rev-vdW-DF2//r²SCAN+rVV10 gives the reaction O-H* + Ru(EtCp)2 → O-Ru(EtCp)* + EtCpH (Ru(EtCp)2 = bis(ethylcyclopentadienyl)ruthenium) at a full inhibitor layer of 1,3-diisopropylimidazol-2-ylidene (bound by IiPr + H* → C9H17N2*; 0.7 per nm²) on amorphous SiO2 with 4.1 OH per nm² (1.45 nm² cell) (remark: not checked against measurements; one patch of a glass that a learned potential made; the slab has a lower form) an energy of the transition state with respect to the separated reactants of 1.01 eV, a barrier height measured from the adsorbed state of 1.84 eV, a reaction energy from the separated reactants to the adsorbed products of 0.23 eV and a ΔE, separated reactants → separated products of 2.02 eV.

r²SCAN gives wurtzite Al0.75Sc0.25N with Mg on 2.08% of the cation sites and Zr on 2.08% of the cation sites (stress-free, one quasi-random Al34Sc12ZrMgN48 cell) (remark: the same calculation in r2SCAN+rVV10 missed its lab check) an ε$_{∞}$ perpendicular to c of 4.85 and an ε$_{∞}$,∥ of 5.07.

r²SCAN ΔSCF on r²SCAN+rVV10 geometries gives a P atom (bonded to 3 H, and to Hf of the surface) of intact adsorbed PH3 on bare, unpassivated ($\bar{1}$11) surface of the monoclinic polymorph of HfO$_{2}$ (adsorbate coverage of 0.76 per nm²) (remark: its lab check passed, but had no case like this) a P 2p3/2 core-electron binding energy (CEBE) from the adsorbate-free substrate's vacuum level on a scale anchored to one measured line of 136.66 eV.

RPBE//rev-vdW-DF2 gives Hacac* → acac* + H* on the Ru(10$\bar{1}$5) surface (Hacac: acetylacetone (enol), acac: acetylacetonate) an E$_{TS}$ − E$_{IS}$, with the adsorbed reactant as initial state of 0.73 eV and a transition-state energy referenced to the vapour-phase reactant of -0.09 eV.

transition-state theory on rev-vdW-DF2//r²SCAN+rVV10 predicts that isopropoxodimethylaluminium adsorbed on a full inhibitor layer of acetic acid (bound by AcOH + OH* → C2H3O2* + H2O; 5.4 per nm²), less one molecule per cell, on non-crystalline Al$_{2}$O$_{3}$ with 7.2 surface OH groups per square nanometer (1.11 nm² slab cell, gas phase at 10 Pa) (remark: not checked against measurements; one patch of a glass that a learned potential made; the reference layer relaxed to a lower form; the slab has a lower form; with estimated vibrations) has a lg θ$_{eq}$ for molecular adsorption at 250 °C, with no reactions considered of -4.1.

DD-PBE0 predicts that one added water molecule (whole or as two hydroxyls) in amorphous In-Ga oxide (In:Ga = 1:1) (at a site beside a void where it rests at charge 0 as two hydroxyls, with O bonded to In at 2.12 Å, In at 2.17 Å, and O bonded to Ga at 1.99 Å, Ga at 2.09 Å, In at 2.27 Å, Fermi level at the conduction band minimum, against water vapour) (remark: a learned potential made the glass; not checked against measurements, and a related check on crystals missed; without dispersion; one site in one model; includes a lasting rearrangement of the glass) has an E^f (q = 0) of -0.56 eV.

r²SCAN with semicore states gives a Zn atom (bonded to 4 O at 1.92 to 2.04 Å) in In-Zn-O in the amorphous phase (In:Zn at. ratio 1:3) (pristine structure from quench run 3) (remark: such values missed their lab check; a learned potential made the glass) a ⁶⁷Zn NQCC (C_Q) of 25.7 MHz.

transition-state theory on PBE0-D3(BJ) predicts that the gas-phase reaction SiH2(NHtBu)2 → SiH(NHtBu) + tBuNH2 (remark: not checked against measurements) has a log10 k∞ (s⁻¹) at 200 °C of -17.5, a log10 k∞ (s⁻¹) at 300 °C of -12.1 and a log10 k∞ (s⁻¹) at 400 °C of -8.3.

r²SCAN gives a Ta atom (bonded to 5 N at 2.06 to 2.55 Å and 1 Hf at 3.30 Å; in the electrode's outer plane) in a stack of monoclinic HfO2(001) between TaN(001) electrodes (remark: one small model of the interface; the stack has a lower, rebuilt form) a Bader partial charge q of tantalum (ground state) of 1.51 e.

ωB97M-V//PBE0-D3(BJ) gives gaseous RuF3 a spin multiplicity of the ground state of 4.

one-shot HSE06 on r²SCAN+rVV10 orbitals and geometries predicts that a free-standing (100) film of 10 cation layers cut from rutile (P42/mnm) GeO2 (bare) (remark: not checked against measurements; the k-mesh can miss a band edge) has an average ionization potential of the two surfaces of 9.59 eV, a depth of the conduction band minimum below the vacuum level, averaged over both faces of 5.77 eV and a theoretical bandgap energy (counting any surface states) of 3.82 eV.

PBE0-D3(BJ)//ωB97X-D3(BJ) predicts that the gas-phase ion-pair formation e⁻ + TiCl2(OMe)2 → TiCl(OMe)2⁺ + Cl⁻ + e⁻ (remark: not checked against measurements) has a minimum energy thermochemically required for the reaction at 0 K of 7.94 eV.

LDA on r²SCAN geometries predicts that the I1-type BSF on (0001) in BeO [P6$_{3}$mc] (2% in-plane biaxial tension (strain)) has an electron potential-energy step across the fault, towards the cation face of -0.169 eV.

r²SCAN gives the asymmetric 61.9° grain boundary (1 -5 5)/(-7 -1 1) (Σ17) in fcc Ir an excess volume per area, ΔV/A of 0.22 Å and a nearest-neighbor Ir-Ir distance (shortest) of 2.56 Å.

HSE06 on r²SCAN+rVV10 geometries predicts that polar orthorhombic (Pca21) ZrO2 with La on 6.25% of the cation sites, Gd on 6.25% of the cation sites and compensating vacancies on 3.12% of the O sites (stress-free, one quasi-random Zr28La2Gd2O62 cell, uniform polarization reversal through the tetragonal structure) (remark: not checked against measurements; the polar phase is strongly distorted; the tetragonal structure is distorted; the reversed state isn't stable) has an energy barrier to attain the tetragonal phase of 12.4 meV per formula unit.

RPBE + defect scattering theory predicts that the point defect Cl$_{Si}$ in RhSi [P2$_{1}$3] (remark: not checked against measurements; only the initial slope, as a whole at.% may add far less) has a residual resistivity per atomic percent in the dilute limit of 189 μΩ cm per at.%.

rev-vdW-DF2 predicts that MoCl$_{5}$ on Si-terminated tetragonal MoSi$_{2}$(112) with 16.9 preadsorbed Si atoms/nm² (1.24 nm² surface supercell) (remark: this method missed its lab check on clean surfaces; the surface itself rearranges; the layer rearranges into a lower form than its reference; an adsorbed state may be short-lived; the layer has a lower arrangement that the search missed) has a change in adsorption energy relative to the clean surface (positive = weaker binding) of 0.38 eV.

LAK + Boltzmann transport with a constant relaxation time gives NiBi2 [C2/m] (r2SCAN structure, axes b < c < a) (remark: the same calculation in r2SCAN missed its lab check on Hall coefficients for a constant mean free path; the mean Hall coefficient's sign depends on the scattering that is assumed) an orientationally averaged weak-field ordinary Hall coefficient at 295 K of 0.351 ×10⁻¹⁰ m³/C.

r²SCAN predicts that a Ga atom (bonded to 4 O; 2.97 Å from the defect) at interstitial H (charge -1; as H on metal; nearest metals Ga at 1.6 Å, Ga at 2.3 Å, In at 2.5 Å, Ga at 3.0 Å and Ga at 3.2 Å) in non-crystalline InGaZnO$_{4}$ formed by cooling at 270 kelvin per picosecond (remark: not checked against measurements; a learned potential made the glass; usually not the lowest form at this charge; without the cell's charged background, about 0.2 eV higher per unit of positive charge; with the core hole its sign may differ) has an initial-state contribution to the Ga 1s binding energy shift from the average over Ga atoms in the defect-free film of 0.74 eV and a Ga 1s binding energy shift without final-state effects, relative to the same atom in the absence of the defect of 0.08 eV.

PBEsol + Boltzmann transport with a constant mean free path gives Pt$_{2}$ZrIn [Fm$\bar{3}$m] (structure optimized with r2SCAN) (remark: not checked against measurements; the lattice has imaginary phonons at 295 K in one or more functionals) an orbital MR (B ⊥ I, Bλ = 100 T nm, three-axis average) of 1.5 %, an orbital MR (B ⊥ I, Bλ = 1000 T nm, three-axis average) of 47 %, a relative resistivity change from orbital motion in a longitudinal magnetic field, averaged over three axes at Bℓ = 100 T nm of 0.97 % and a relative resistivity change from orbital motion in a longitudinal magnetic field, averaged over three axes at Bℓ = 1000 T nm of 19 %.

r²SCAN + defect scattering theory predicts that the point defect Ge$_{Al}$ in NiAl [Pm$\bar{3}$m] (remark: not checked against measurements) has a residual resistivity per atomic percent in the dilute limit of 0.681 μΩ cm per at.%.

r²SCAN predicts that Co substituting for Ni at the (110) twin boundary in MnP-type NiSi (most stable site, one solute atom per 0.68 nm²) has a shortest Co-Si distance from the solute of 2.26 Å, a shortest Co-Ni distance from the solute of 2.62 Å, a Bader charge of the Co solute of -0.67 e and a Voronoi polyhedral volume of the Co solute atom of 10.9 Å^3.

r²SCAN predicts that C [Fd$\bar{3}$m] (tensile axis ∥ [110], all other σ$_{ij}$ = 0) (remark: past the first instability in r2SCAN) has a stiffness of the softest long-wavelength acoustic mode at a tensile strain of 20% of -21.2 GPa.

r²SCAN+rVV10 predicts that the reaction C=C + H2O → C(OH)-CH of one molecule with one C=C bond in hydrogenated amorphous carbon (a-C:H) with 36% H (modelled as C96H54) (at one 1.37 Å bond picked for a low product, with the attacked C bonded to 1 H and 2 C, and the double bond's other C to 3 C at angles of 108° and 127° to the bond, before the molecule comes) (remark: the glass is a bond-switching model) has an atoms-in-molecules (AIM) charge on the C undergoing attack of -0.10 e and a Bader charge of the double bond's other C of 0.04 e.